{"formula": "Al3PAs2", "sg": "P3m1", "xc": "PET-OMAD-S (machine-learned potential)", "atomic volume [Å^3/atom]": 22.0}